Simulation summary

1. Mo2S2SeTe [Cm, monoclinic], isolated sheet, thickness 1 layer: rev-vdW-DF2 (remark: doubtful) hole mass (harmonic mean over directions) 0.729 m_e
2. CuHfIrSc [F-43m, cubic], (110) facet, film thickness 4.5 Å: HSE density of states within about 0.2 eV of the Fermi level 0.802 states/eV per atom
3. BeZn7Te8 [Amm2], Hg substituting for Zn (site 1 of 4), 1 in 14: GGA-PBEsol substitution energy 0.64 eV
4. Co3Ni4Pd [Pm, monoclinic], aluminum dopant on a cobalt site (Al_Co) (next to 6 Co, 5 Ni and 1 Pd), 1 out of 12: r²SCAN density of states within about 0.4 eV of the Fermi level 0.946 states/eV per atom, spin polarisation near the Fermi level -67.99 %, net spin moment of the cell 32.57 μB, largest spin moment on one atom 2.021 μB
5. Ga5SnP2As2Sb2 [Cm], far pair: GGA-PBEsol calculated gap between filled and empty levels 0.000 eV
6. AgZn2Zr3 [P4/mmm, tetragonal], neutral silver-on-zirconium antisite defect (Ag_Zr) (13-fold site), relative to the pure elements, supercell of 24 atoms: SevenNet-0 (machine-learned potential) (remark: doubtful: it relaxed to a cell whose proportions differ from the given one's by over 8%) formation energy 0.29 eV
7. BaCu2Si [P63/mmc, hexagonal], (10-10) facet, film thickness 10.7 Å: HSE calculated band gap 0.00 eV
8. Li2YO6I [R-3], (11-20) surface, 7.7 Å film: HSE ionization potential 7.31 eV
9. Ba4SrCa3 [P4/mmm], neutral Ba vacancy, 32-atom cell, from the pure elements: r2SCAN+D3(BJ) formation energy 1.28 eV
10. AlFe2Mn [Fm-3m, cubic]: r2SCAN-L (remark: not the ground state) density of states within about 0.4 eV of the Fermi level 1.233 states/eV per atom, spin polarisation near the Fermi level -19.84 %, largest spin moment on one atom 2.279 μB
11. Ti2VSi3 [Amm2], (010) surface, 9.3 Å film: HISS (remark: doubtful: it includes the strain energy of another functional's geometry) surface energy 2.38 J/m²
12. černýite (CdCu2S4Sn), manganese dopant on a tin site (Mn_Sn), 1 out of 4: HSE (remark: doubtful: the moment doesn't fit the electron count, so bands are partly filled on this k-mesh) calculated widest gap near the Fermi level 0.834 eV, calculated gap between filled and empty levels 0.000 eV, net spin moment of the cell 3.248 μB, largest spin moment on one atom 4.135 μB [measured: undoped CdCu2S4Sn (I-42m): band gap 1.41 eV]
13. PtS3TeZr [P3m1, trigonal], iron dopant on a platinum site (Fe_Pt), 1 out of 4: HSE calculated gap between filled and empty levels 0.000 eV, net spin moment of the cell 4 μB, largest spin moment on one atom 3.677 μB
14. AsLa6P2Te3 [P-1, triclinic], neutral tellurium vacancy defect (Vac_Te) (site 1 of 2), relative to the pure elements, supercell of 36 atoms: PET-OMAD-S (machine-learned potential) formation energy 3.04 eV
15. SSnTe [I41md, tetragonal], neutral sulfur-on-tin antisite defect (S_Sn), relative to the pure elements, supercell of 24 atoms: PET-MAD-S 1.6 (machine-learned potential) formation energy 1.49 eV
16. Nb4GaC2P [P-6m2], (11-20) surface, 8.0 Å film: HSE calculated band gap 0.00 eV
17. N4NbTa7 [P3m1, trigonal], neutral tantalum vacancy defect (Vac_Ta) (site 2 of 7), 48-atom supercell: HSE density of states within about 0.4 eV of the Fermi level 0.350 states/eV per atom
18. Y3PdPtCd4 [Cm]: DFT-LDA (remark: doubtful: it includes the strain energy of another functional's geometry) energy of mixing from Y3Pd2Cd4 and Y3Pt2Cd4 in the C2/m structure -0.399 meV/atom
19. CMnN2 [R-3m, rhombohedral], sulfur dopant on a nitrogen site (S_N), 1 out of 16: AK13 net spin moment of the cell 1 μB, largest spin moment on one atom 4.571 μB
20. Na6MgSn2 [C2/m], (010) surface, 10.9 Å film: MACE-MPA-0 (machine-learned potential) surface energy 0.31 J/m²
21. Co3La7Y [P3, trigonal], neutral cobalt vacancy defect (Vac_Co), relative to the pure elements, supercell of 33 atoms: HSE (remark: doubtful: it includes the strain energy of another functional's geometry) formation energy -0.63 eV
22. BaN6 [P21/m, monoclinic], (010) facet, film thickness 6.5 Å: GGA-PBEsol calculated band gap 3.84 eV
23. Ag3Cl6K [Cmmm, orthorhombic]: r²SCAN lattice constant a 9.211 Å, lattice constant b 13.58 Å, lattice constant c 4.130 Å, density 3.698 g/cm³, mean distance to the nearest neighbour 2.529 Å, mean distance from Cl to its 2 nearest neighbours 2.554 Å
24. kotulskite (PdTe), (10-10) facet, film thickness 7.2 Å: SCAN+rVV10 work function 4.81 eV
25. Cu4PdSb3Sr2 [C222, orthorhombic], arsenic dopant on an antimony site (As_Sb) (4-fold site), 1 out of 9: r2SCAN+SOC density of states within about 0.4 eV of the Fermi level 0.281 states/eV per atom
26. IrMg6Pd2 [P-3m1, trigonal], (0001) facet, film thickness 8.5 Å: r²SCAN mean distance to the nearest neighbour 2.670 Å, distance between the film's outermost nuclei 7.284 Å, shortest distance between two atoms 2.523 Å
27. Cl8NW2 [P-1, triclinic], sulfur dopant on a chlorine site (S_Cl) (site 4 of 4), 1 out of 24: HSE (remark: doubtful: it includes the strain energy of another functional's geometry) substitution energy 0.96 eV
28. Pd2B [Pnnm], W substituting for Pd, 1 in 16: r²SCAN density of states within about 0.4 eV of the Fermi level 0.324 states/eV per atom
29. GaPdSrZn [R3m, rhombohedral]: vdW-DF-cx density of states within about 0.4 eV of the Fermi level 0.471 states/eV per atom
30. AgGeS2Se [C2/m, monoclinic], isolated sheet, 2-layer stack: HSE06+D3(BJ) calculated band gap 0.00 eV
31. HfTe10Ti4 [P-3m1, trigonal], neutral titanium-on-tellurium antisite defect (Ti_Te) (site 4 of 5), 45-atom supercell: optB88-vdW density of states within about 0.4 eV of the Fermi level 0.644 states/eV per atom
32. C7Nb3Ta2V2 [R3m, rhombohedral]: r²SCAN density of states within about 0.4 eV of the Fermi level 0.407 states/eV per atom